Task: estimate the r²SCAN+rVV10 result for the reaction HfCp(NMe2)3 → C11H22HfN3* + H* (by C-H scission; HfCp(NMe2)3 = (cyclopentadienyl)tris(dimethylamido)hafnium) at a full inhibitor layer of HCOOH (bound by HCOOH → CHO2* + ½ H2; 6.7 per nm²) on bare copper(111) (cell footprint 1.48 nm²) (remark: not checked against measurements; the inhibitors move aside, over an unknown barrier).
Answer: reaction energy to the adsorbed products, relative to the separated reactants -0.94 eV

Task: estimate the r²SCAN-D4//ωB97X-D3(BJ) result for the gas-phase ion-pair formation e⁻ + In(NEtMe)3 → In(NEtMe)2⁻ + NEtMe⁺ (rearranged) + e⁻ (remark: not checked against measurements).
Answer: E_th (thermochemical, 0 K) 5.45 eV

Task: estimate the r²SCAN+rVV10 result for Ca/Zr co-substituted wurtzite GaN with cation-site fractions of 4.17% Ca and 4.17% Zr (σ = 0, single SQS configuration, Ga44Ca2Zr2N48) (remark: not checked against measurements).
Answer: kt2 (electromechanical coupling) 2.9 %

Q: What does r²SCAN with HSE06 band edges give for W on Zn's site in ZnInGaO4 (R3m) (in the growth that favours it most, with chemical potentials relative to the elements of -0.36 eV for W and -0.21 eV for Zn) (remark: an unsure finite-size correction; not checked against measurements)?
A: The charge-state +4 formation energy (E_F at the VB maximum) is -8.86 eV, the charge-state +3 formation energy (E_F at the VB maximum) is -6.76 eV and the defect formation enthalpy with the Fermi energy at midgap is -2.80 eV.

Task: estimate the RPBE result for CaF2 (calcium difluoride) (No. 225) (fluorite, sheared on the (111) plane in the [11-2] direction, all other stresses relaxed to zero) (remark: not checked against measurements; in r2SCAN an instability sets in before the peak).
Answer: shear strain (engineering) at peak stress 17.5 %

Q: What does DFT-r2SCAN give for an O atom (bonded to 1 In, 1 Ga and 1 Zn; 1.64 Å from the defect) at interstitial H (charge +1; as a hydroxyl; nearest metals Ga at 2.4 Å, In at 2.6 Å, In at 2.6 Å, Zn at 2.7 Å and In at 2.8 Å) in a-InGaZnO (In:Ga:Zn = 3:1:2) (remark: such values missed their lab check; a learned potential made the glass)?
A: The ¹⁷O QCC (C_Q) is 4.25 MHz and the EFG asymmetry parameter η is 0.25.

Task: estimate the ωB97M-V//r²SCAN+rVV10 result for the reaction Mo(cht)(CO)3 → Mo(cht)(CO)2* + CO (Mo(cht)(CO)3 = tricarbonyl(cycloheptatriene)molybdenum) on H-terminated Si(100)-(2×1), one H per surface dimer atom (cell footprint 1.18 nm²) (remark: r2SCAN+rVV10 missed its lab check on barriers).
Answer: E_TS − E_IS, with the adsorbed state as initial state (IS) 1.66 eV and apparent activation energy relative to the separated reactants 1.00 eV

Task: estimate the one-shot HSE06 on r²SCAN+rVV10 orbitals and geometries result for a freestanding (001)-oriented tetragonal HfO2 (P42/nmc) thin film with a thickness of 6 cation layers (orientation given for a 3.6 × 3.6 × 5.2 Å bulk cell, 2×1 slab cell, adsorbate-free) (remark: not checked against measurements).
Answer: bulk energy of the parent phase with respect to monoclinic P21/c bulk 155.5 meV per cation

Task: estimate the r²SCAN-D4//ωB97X-D3(BJ) result for the gas-phase dissociative electron attachment e⁻ + PH2(SMe) → PH2 + SMe⁻ (remark: not checked against measurements).
Answer: E_th (thermochemical, 0 K) 0.89 eV

Task: estimate the DFT-r2SCAN result for fluorine on the oxygen site in corundum (aluminium oxide) (lowest-energy configuration for each charge state) (remark: not checked against measurements).
Answer: transition level ε(+/-) measured from the VBM 6.78 eV, ∂(ε(+1/-1) − E_VBM)/∂P 18 meV/GPa and linear pressure coefficient of E_CBM − ε(+1/-1) 31 meV/GPa

Q: What does r²SCAN + Boltzmann transport give for CaRh2Ge2 (I4/mmm) (remark: this method missed its lab check)?
A: The electron mean free path λ along a at 295 K, from the ρλ product and the phonon-limited resistivity is 12.9 nm, the c-axis electron mean free path at 295 K, ρλ/ρ_ph is 16.3 nm, the current-weighted electron mean free path along the a axis at 295 K is 13.9 nm and the electron mean free path along [001], weighted by contribution to the current, at 295 K is 16.6 nm.

Task: estimate the r²SCAN+rVV10 result for the reaction Si-O + NH3 → Si-NH2 + H-O of one molecule with one Si-O bond in SiO2 in the amorphous state (for one 1.63 Å Si–O bond chosen for its low-energy transition state, attacked Si coordinated by 4 O, leaving O by 2 Si, Si–O–Si angle 143°) (remark: barely checked against measurements; a learned potential made the glass; other bonds change too; probably about 0.2 eV too low, to judge by coupled cluster on molecules; includes the molecule's move from another atom, where it may react more easily).
Answer: barrier to reaction from the molecule's energetically most favourable state beside the bond 0.99 eV

Task: estimate the r²SCAN on HSE06 geometries result for a gallium vacancy in monoclinic gallia (charge +2, spin 3/2, on the Ga site with 4 O at a mean 1.84 Å, about C1 symmetry, nucleus: Ga with 4 O at 1.83 to 1.87 Å, 6.17 Å from the atom with the most spin, mean of 2 alike) (remark: a lower, rearranged state exists; the state is in doubt; the ground state is unsure).
Answer: ⁶⁹Ga nuclear quadrupole coupling eQV_zz/h -21.3 MHz and local spin population from Voronoi analysis -0.004 electrons

Q: What does ωB97M-V//r²SCAN+rVV10 give for the reaction B(C2H5)3(g) + H* → B(C2H5)2* + C2H6(g) (exchange with a surface group; the molecule's C atom bonds to the surface group's H atom, and the rest of the molecule stays on the surface) at a surface N adatom on H-covered GaN(0001)-2×2 with N adatoms (1.05 nm² cell) (remark: not checked against measurements)?
A: The energy of adsorption before reaction, with negative values for bound states is -1.52 eV, the E_rxn (separated products vs. separated reactants) is -1.46 eV, the ΔE_rxn from the separated reactants to the adsorbed products, prior to desorption is -1.87 eV and the energy of desorption of the gaseous product is 0.41 eV.

Task: estimate the DFT-r2SCAN result for an O atom (bonded to 2 In and 1 Ga; to 3 In and 1 Ga without the defect; 2.30 Å from the defect) at interstitial H (charge -1; as H on metal; nearest metals In at 1.8 Å, In at 2.0 Å, In at 2.9 Å, In at 3.0 Å and Ga at 3.0 Å) in a-InGaZnO (In:Ga:Zn = 4:1:1) (remark: such values missed their lab check; a learned potential made the glass; usually not the lowest form at this charge).
Answer: ¹⁷O QCC (C_Q) 5.68 MHz and EFG asymmetry parameter η 0.31

Q: What does vdW-DF2 give for SiH3 on Ir(111) precovered with 0.25 ML O in fcc sites, (2×2) cell (coverage 0.98 × 10¹⁴ cm⁻², molecular state) (remark: not checked against measurements; at best metastable, as a reacted form is lower in r2SCAN+rVV10)?
A: The adsorbate binding energy E_b (more negative = stronger binding) is -2.32 eV.

Q: What does B3LYP-D4/C-PCM give for the aqueous cleavage of the Si-Si bond of SiHF-Si on an edge of a ten-atom cage cut from silicon and capped with H, as on a (100) face (a cluster model of silicon) by F⁻ (3 further explicit waters, etchant at 1 mol/L, associative path) (remark: this method missed its lab check; B3LYP-D4 and ωB97M-V disagree, so the saddle may be misplaced)?
A: The ΔG at 25 °C from the lower to the upper of the two points defining the ωB97M-V barrier is 76.9 kJ mol⁻¹.

Q: What does DFT-HSE06 give for one N atom replacing one O atom in amorphous In-Zn oxide (In:Zn atomic ratio 1:2) (O site, first shell in the undefected cell: 2 Zn at 2.02, 2.04 Å + 2 In at 2.09, 2.16 Å) (remark: a learned potential made the glass; not checked against measurements, and a related check on crystals missed; one site in one model)?
A: The ΔE for filling V_O with ½N2 (q = 0 → -1, E_F = E_CBM, negative if favorable) is 1.24 eV and the ΔE for filling V_O with ½N2 (q = +2 → -1, E_F = E_CBM, negative if favorable) is 1.78 eV.

Task: estimate the scalar-relativistic r²SCAN result for a two-atom system of uncharged B and P in free space (pair energy minus the sum of the isolated-atom energies, lowest state found) (remark: not checked against measurements).
Answer: E_int at R = 1.3 Å 1.311 eV, E_int at R = 1.4 Å -1.094 eV and E_int at R = 1.5 Å -2.548 eV

Q: What does ωB97X-D3(BJ) give for gaseous c-C3H6⁺ (doublet, cation of: cyclopropane)?
A: The least positive CH2 fragment charge (Hirshfeld) is 0.23 e, the highest net charge on an individual CH2 group from Hirshfeld population analysis is 0.38 e, the lowest CH2 group spin population (Hirshfeld) is 0.12 and the highest CH2 group spin population (Hirshfeld) is 0.44.

Task: estimate the DFT-r2SCAN result for germanium interstitial migration in cubic indium(III) phosphide (No. 216) (path: the lowest for long-range travel, charge +2) (remark: this method missed its lab check).
Answer: pressure derivative of the migration barrier, dE_m/dP 3.4 Å^3, dE_m/dε for in-plane biaxial strain, (001) plane (ε > 0 in tension) -13 meV/%, minimum strain derivative of the migration barrier over orientations, uniaxial stress along [110] (tensile strain positive) -31 meV/% and maximum strain derivative of the migration barrier over orientations, uniaxial stress along [110] (tensile strain positive) 18 meV/%

Q: What does r²SCAN on r²SCAN+rVV10 geometries give for a surface Ru atom (bonded to 9 Ru, and to O and C of the adsorbate; level with the adsorbate-free surface's top heavy atom) beside reacted RuCpEt(CO)2 (split into C8H10ORu (on Ru) and CO (on Ru)) on clean (0001) surface of ruthenium (areal coverage of 0.99 per square nanometer) (remark: other products may be lower)?
A: The Q_Bader of Ru (ground state) is 0.13 e and the Bader charge on Ru in the core-hole state, including the charge of the hole is -0.16 e.

Q: What does DFT-HSE06 give for a Si vacancy near the pseudomorphic Si0.75Ge0.25/Si(001) interface (Si side of interface 1, 0.7 Å in, site bound to 4 Si) (remark: one site in one model; one charge is only metastable; a nearby site is lower; a lower state of another sort isn't counted; this method missed its lab check)?
A: The energy of the +2/+1 transition level relative to the valence-band edge of Si0.75Ge0.25 is -0.22 eV, the (+2/+1) charge transition level below the CBM of Si0.75Ge0.25 is 1.13 eV, the (+2/+1) charge transition level above the Si VBM is 0.04 eV, the depth of the (+2/+1) transition level below the Si conduction band edge is 1.08 eV, the energy of the +1/0 transition level relative to the valence-band edge of Si0.75Ge0.25 is -0.09 eV and the (+1/0) charge transition level below the CBM of Si0.75Ge0.25 is 1.00 eV.

Q: What does ωB97M-V//ωB97X-D3(BJ) give for the gas-phase dissociation AlCl2(OiPr)⁺ → AlCl2⁺ + OiPr (remark: not checked against measurements)?
A: The D(0 K) is 2.87 eV.

Q: What does DD-r²SCAN give for tantalum at an interstitial site in 4H-carborundum (total magnetic moment 1 μB for q = +2 and 0 μB for q = +1) (remark: such values missed their lab check)?
A: The full width at half maximum of the emission band at 0 K for electron capture at charge +2 is 0.32 eV and the emission FWHM at 0 K for hole capture in charge state +1 is 0.32 eV.

Task: estimate the ωB97M-V/C-PCM//B3LYP-D4 with no outer waters result for the reaction [Pb(H2O)6]²⁺ + NH2OH ⇌ [Pb(NH2OH)(H2O)5]²⁺ + H2O in aqueous solution (ligand, in any protonation state: hydroxylamine) (remark: the same calculation in ωB97M-V/SMD missed its lab check).
Answer: log₁₀ K_bind (25 °C) 3.1

Q: What does r²SCAN + T-matrix and Boltzmann transport give for Ta on Si's site in β-Si3N4 (P63/m) (charge +1, no free-carrier scattering, 1e20 defects/cm³) (remark: this method missed its lab check on dopants that give free carriers; the defect's scattering is probably a little low; this method makes the pure crystal's conductivity far too high)?
A: The average phonon-defect scattering rate at 2 THz is 12 ns⁻¹, the average phonon-defect scattering rate at 3 THz is 340 ns⁻¹, the average phonon-defect scattering rate at 4 THz is 490 ns⁻¹, the average phonon-defect scattering rate at 6 THz is 120 ns⁻¹, the average phonon-defect scattering rate at 8 THz is 120 ns⁻¹ and the average phonon-defect scattering rate at 12 THz is 110 ns⁻¹.

Task: estimate the ωB97M-V/SMD//B3LYP-D4 result for the reaction of H3O⁺(aq) with the SiO2 model cluster Si(OH)3-OSiH3 that hydrolyzes the Si–O bond (explicit solvation by 2 further H2O, 1 mol dm⁻³ etchant, by an associative mechanism) (remark: this method missed its lab check; probably too high, as the hydronium must stay beside the bond).
Answer: ΔE_elec of the reactant complex vs. separated reactants -34.8 kJ mol⁻¹, ΔE_el(separated reactants → TS1, Si–O formation + H transfer) 23.1 kJ mol⁻¹, electronic energy change on forming the intermediate adduct from the isolated reactants 12.7 kJ mol⁻¹, E_elec(TS2, Si–O breaking and H transfer) − E_elec(separated reactants) 25.1 kJ mol⁻¹ and electronic energy of the product complex relative to the isolated reactants -15.3 kJ mol⁻¹

Task: estimate the rev-vdW-DF2 result for Al(N(CH3)2)3F* → Al(N(CH3)2)3* + F* on the Al-terminated Al3Ta(110) surface (remark: this method missed its lab check).
Answer: E_a from the adsorbed reactant 0.57 eV

Task: estimate the DFT-r2SCAN result for Ni segregant at the coincidence interface between Mo(110) and β-Si3N4(0001) (one solute per 1.05 nm² of interface, lattice-matched at 15:2 surface cells with a 19.5° twist, mismatch strain of 3.6% and 1.5% taken up by Si3N4) (remark: not checked against measurements; an idealized interface, with no sites tried inside the Si3N4; the fracture surfaces are metastable).
Answer: surface segregation energy, substitutional solute in bulk Mo to the Mo fracture surface, negative if bound -0.83 eV

Q: What does r²SCAN + transition-state theory with r²SCAN vibrations give for paired Ni and Al vacancies in Ni2Al3 (No. 164) (remark: this method missed its lab check on diffusion in compounds; a lower path may exist)?
A: The log10 of the defect diffusion coefficient along the c axis in cm²/s at 300 °C is -15.6.

Task: estimate the r²SCAN-D4//ωB97X-D3(BJ) result for the gas-phase ion-pair formation e⁻ + SnCl3(StBu) → SnCl3⁻ + StBu⁺ (rearranged) + e⁻ (remark: not checked against measurements).
Answer: E_th (thermochemical, 0 K) 4.95 eV